DFT results

gas-phase reaction Ti(iBu)4 → TiH(iBu)3 + Me2C=CH2
functional: PBE0-D3(BJ)//ωB97M-V
remark: not checked against measurements; the saddle lies below the separated products
ΔH‡ (298 K), one step: 113.5 kJ mol⁻¹

lone O atom on a substrate-free monolayer of hexagonal BN with one vacant B site
functional: HSE06-D3(BJ) on r²SCAN+rVV10 geometries
remark: r2SCAN+rVV10 missed the one such barrier measured; a lower path may be missing; partly strain, at r2SCAN+rVV10's lattice constant
energy of the membrane-crossing transition state relative to the separated atom and sheet: -4.72 eV
energy relative to ½ O2 (at the transition state for passing through): -2.04 eV
energy relative to an adatom on the pristine sheet (at the transition state for passing through): -3.32 eV

Rh (Fm3̄m), migration of the H interstitial, tunneling neglected
functional: PBEsol + harmonic transition-state theory on rescaled r²SCAN geometries and vibrations
remark: the same calculation in r2SCAN missed its lab check on activation energies
log₁₀ D (D in m²/s) at 100 °C: -13.9
log₁₀ D (D in m²/s) at 400 °C: -10.5
log₁₀ D (D in m²/s) at 800 °C: -9.0
effective activation energy of diffusivity, −kB d(ln D)/d(1/T), at 400 °C: 0.55 eV
common logarithm of the diffusion frequency factor D₀ in m²/s at 400 °C: -6.4

dissociation of aqueous [Fe(OH)(H₂O)₅]²⁺ into [Fe(OH)₂(H₂O)₄]⁺ and H⁺
functional: ωB97M-V/SMD//B3LYP-D4 with no outer waters and a literature proton hydration energy
remark: this method missed its lab check; the method's mean absolute error on like measurements is 4.1 log units
pK_a at 25 °C: -0.2
standard reaction free energy ΔG° at 25 °C: -1.2 kJ mol⁻¹

the Ir adatom on fcc Ir(111), in a larger cell of 150 sites, ideal cut
functional: r2SCAN
remark: this method missed its lab check; uses lower magnetic states in which it wasn't relaxed
migration energy: 0.35 eV

interstitial Cl in amorphous In-Ga oxide (In:Ga = 3:1), charge -1, as a chloride ion, with Cl bonded to In at 2.54 Å, In at 2.60 Å, In at 2.90 Å
functional: r2SCAN
remark: a learned potential made the glass
maximum harmonic wavenumber ν̃_max of the defect atoms, host held fixed: 278 cm-1
Bader charge on that Cl atom: -0.68 e

bond-breaking step that turns adsorbed AlH₂(CH₂CHCH₂) into adsorbed AlH(CH₂CHCH₂) plus hydrogen adatom on Al/Ni-terminated NiAl(110)
functional: harmonic transition-state theory on optB88-vdW//rev-vdW-DF2
remark: the same calculation in rev-vdW-DF2 missed its lab check on barriers
base-10 logarithm of the forward reaction rate constant in s⁻¹ at 200 °C: 12.5
base-10 logarithm of the forward reaction rate constant in s⁻¹ at 300 °C: 12.8
base-10 logarithm of the forward reaction rate constant in s⁻¹ at 400 °C: 12.9
base-10 logarithm of the per-site reverse rate constant in s⁻¹ at 300 °C and unit coverages: 11.4
log₁₀ of the surface reaction probability per collision from the gas phase at 300 °C: 0.0

Co_3/TiC(100) (clean surface), lowest-energy structure lying parallel to the surface
functional: r²SCAN+rVV10
shortest Co-Co bond length in the cluster: 2.26 Å
d_min to surface C: 1.82 Å
Q_Bader of the cluster: 0.41 e
ms of the cluster (Hirshfeld, net): 6.2 μ_B
cluster adhesion energy referenced to the unrelaxed gas-phase cluster in its supported shape (positive means bound): 6.95 eV

PtAl (P2₁3), free-standing wire, 0.95 nm across and running along [100],, 24 atoms per unit cell, composition Al₁₂Pt₁₂
functional: r2SCAN
remark: not checked against measurements
per-atom excess energy E_exc vs. bulk (0 K): 0.734 eV atom⁻¹
energy relative to bulk, normalised to the nominal surface area (T = 0 K): 1.93 J/m2

N on O's site in amorphous InGaZnO4, at an O site originally bonded to Ga at 1.84 Å, Zn at 1.96 Å, In at 2.19 Å
functional: r2SCAN
remark: a learned potential made the glass; not checked against measurements, and a related check on crystals missed; a single hole may be bound too weakly; one site in one model; includes a lasting rearrangement of the glass
transition level ε(+/0) measured down from the CBM: 1.06 eV
transition level ε(0/-) measured down from the CBM: 0.13 eV
transition level ε(+/0) measured from the VBM: 0.38 eV
transition level ε(0/-) measured from the VBM: 1.31 eV

gas-phase reaction Al(CH3)3 + SiF(OSiH3)3 → Al(CH3)2F + Si(CH3)(OSiH3)3, second reactant: a molecular model of a fluoride; surface modeled: silica
functional: transition-state theory with Eckart tunneling on PBE0-D3(BJ)//ωB97X-D3(BJ)
remark: not checked against measurements
log10 k at 100 °C (high-pressure limit, k in cm³ molecule⁻¹ s⁻¹): -22.5
log10 k at 200 °C (high-pressure limit, k in cm³ molecule⁻¹ s⁻¹): -21.1
log10 k at 300 °C (high-pressure limit, k in cm³ molecule⁻¹ s⁻¹): -20.1
log10 k at 400 °C (high-pressure limit, k in cm³ molecule⁻¹ s⁻¹): -19.4

α-quartz GeO2 (P3121), vacancy of Ge, charge -2
functional: r2SCAN
QTAIM charge of a single Ge atom 3.1 Å away from the defect centre: 2.43 e
QTAIM charge of a single Ge atom 3.2 Å away from the defect centre: 2.48 e
mean net Bader charge of 2 oxygen atoms located 3.7 Å from the center of the defect (algebraically lower of 2 site types there): -1.29 e
partial charge q from Bader analysis of one O atom 3.7 Å away from the defect center, the higher in signed value of 2 types there: -1.24 e
QTAIM charge of a single O atom 3.8 Å away from the defect centre: -1.26 e
QTAIM charge of a single Ge atom 4.1 Å away from the defect centre: 2.50 e

gas-phase fragmentation of VOF₃⁺ to F⁺ and neutral VOF₂
functional: ωB97M-V//ωB97X-D3(BJ)
remark: not checked against measurements
E_diss at 0 K: 9.17 eV

P2 adsorbed on the Ru (101̄5) facet
functional: rev-vdW-DF2
remark: some starts fell apart, so it may be short-lived
adsorbate net charge from Bader charge analysis: -0.29 e
work-function difference between the surface with and without the adsorbate, one adsorbate per 1.35 nm²: 0.05 eV
highest-frequency harmonic mode of the adsorbate: 332 cm-1

RbHg₂ (Imma), relaxed using the r2SCAN functional, a the shortest axis and c the longest
functional: r2SCAN
average carrier speed at the Fermi level: 5.98 ×10⁵ m/s

Co (P6₃/mmc), [101̄0] compression with full transverse and shear relaxation
functional: PBEsol
[1̄21̄0] lateral strain at a longitudinal compressive strain of 9%: 8.1 %
[1̄21̄0] lateral strain at a longitudinal compressive strain of 9.2%: 8.7 %
[1̄21̄0] lateral strain at a longitudinal compressive strain of 9.5%: 9.4 %
[1̄21̄0] lateral strain at a longitudinal compressive strain of 10%: 13.1 %

amorphous In-Ga-Zn oxide (In:Ga:Zn = 1:1:2), Zn atom (bonded to 4 O at 1.91 to 2.05 Å), defect-free, quenched sample 6
functional: HSE06 on r²SCAN geometries
remark: such values missed their lab check; a learned potential made the glass
C_Q (e²qQ/h) of ⁶⁷Zn: -17.8 MHz

CH₃NCH₂(ads) on CoAl(110) with Al/Co termination
functional: RPBE//rev-vdW-DF2
remark: the same calculation in rev-vdW-DF2 missed its lab check
adsorption energy ΔE_ads (exothermic negative): -0.94 eV
ΔEf (vs. CH₄(g), NH₃(g), H₂(g)): 2.38 eV

Ir(CH₂CHCH₂)(CO)₃* dissociation into Ir(CH₂CHCH₂)(CO)₂* and CO* on the Al/Ir-terminated IrAl(110) surface
functional: harmonic transition-state theory on RPBE//rev-vdW-DF2
base-10 logarithm of the forward reaction rate constant in s⁻¹ at 200 °C: 8.0
base-10 logarithm of the forward reaction rate constant in s⁻¹ at 300 °C: 8.9
base-10 logarithm of the forward reaction rate constant in s⁻¹ at 400 °C: 9.4
base-10 logarithm of the per-site reverse rate constant in s⁻¹ at 300 °C and unit coverages: -2.3
log₁₀ of the surface reaction probability per collision from the gas phase at 300 °C: 0.0

bare α-Al2O3(0001), C atom (bonded to 3 H and C; one of 4 alike) of intact adsorbed SiH2(NEt2)2, coverage 0.73 per nm²
functional: r²SCAN+rVV10
remark: partly dissociated, with a bond stretched by over 18%
r(C-H): 1.09 Å
r(C-C): 1.52 Å
Δz above the uppermost heavy atom of the adsorbate-free surface: 3.0 Å

HfO₂(1̄11) (monoclinic, hydroxylated, terminal OH 2.3/nm², bridging OH 2.3/nm²), band of the O-H stretch of OH bonded to Hf (one mode per cell) at the reacting site before the step O-H* + SiMe3(NMe2) → O-SiMe3* + HNMe2, cell area 1.3 nm²
functional: r²SCAN+rVV10
remark: not checked against measurements
IR intensity per cell with the field normal to the surface: 13 km/mol

amorphous In-Ga-Zn oxide (In:Ga:Zn = 3:2:1), O atom (bonded to 4 In; 2.70 Å from the defect) at interstitial H (charge -1; as H on metal; nearest metals In at 1.9 Å, In at 1.9 Å, Zn at 2.7 Å, In at 3.2 Å and In at 3.3 Å)
functional: HSE06 on r²SCAN geometries
remark: such values missed their lab check; a learned potential made the glass; usually not the lowest form at this charge
oxygen-17 quadrupolar coupling C_Q: -3.49 MHz

coherent periodic TiO₂/SiO₂ multilayer in the anatase structure with (001)-oriented layers, alternating 1 and 1 cation layers, stress-free, space group I4̄m2
functional: r²SCAN+rVV10
remark: not checked against measurements
mean bond distance around Si: 1.789 Å
minimum bond length around Si: 1.742 Å
CN_eff(Si): 5.9
maximum deviation of silicon from its ideal crystallographic position: 0.00 Å
mean bond distance around Ti: 1.918 Å
minimum bond length around Ti: 1.885 Å

a-InGaZnO (In:Ga:Zn = 4:1:1), O atom (bonded to 3 In and 1 Zn; 3.55 Å from the defect) at interstitial H (charge -1; as a hydroxyl; nearest metals In at 2.4 Å, Zn at 2.5 Å, In at 2.5 Å, In at 2.8 Å and In at 2.9 Å)
functional: r2SCAN
remark: not checked against measurements; a learned potential made the glass; metals trap two of the electrons, and in HSE06 such forms are almost never as stable as charge +1; includes a lasting rearrangement of the glass; without the cell's charged background, about 0.2 eV higher per unit of positive charge; with the core hole its sign may differ
O 1s binding energy shift without final-state effects, relative to the O average in the defect-free film: 0.31 eV
initial-state contribution to the O 1s binding energy shift, referenced to the same atom with no defect present: -0.25 eV